DFT results

MgSnZn<sub>3</sub>O<sub>5</sub> (Imm2, orthorhombic) by HSE06 -> cell volume per atom 13.1 Å^3/atom
Ag<sub>2</sub>SnSeTe<sub>2</sub> (Cmc2<sub>1</sub>, orthorhombic) by r2SCAN -> cell volume per atom 31.6 Å^3/atom
GaAl2As2P (I-4m2) by PBEsol (remark: doubtful) -> electron effective mass 0.34 m₀
HfRuI<sub>6</sub> (P-31m, trigonal) by PBEsol+DMFT -> calculated band gap 1.46 eV
AlTaO<sub>4</sub> (I4<sub>1</sub>md, tetragonal) by MACE-MPA-0 (machine-learned potential) -> ΔH<sub>f</sub> -3.07 eV/atom
Hf<sub>2</sub>Ti<sub>2</sub>O (P-3m1, trigonal) by r2SCAN-L -> cell volume per atom 16.4 Å^3/atom
Ti4V2CN (P-3m1) by HSE06 -> ΔH<sub>f</sub> -0.63 eV/atom
Y<sub>3</sub>AuAl<sub>3</sub>Ge<sub>2</sub> (P-62m, hexagonal) by PBEsol -> elastic modulus C<sub>33</sub> 175.3 GPa, elastic modulus C<sub>44</sub> 74.21 GPa, Poisson's ratio (Voigt–Reuss–Hill average) 0.277, longitudinal wave velocity of the polycrystalline aggregate 4.902 km/s, transverse sound velocity v<sub>t</sub> of the polycrystalline aggregate 2.724 km/s, Debye temperature derived from elastic moduli 334.0 K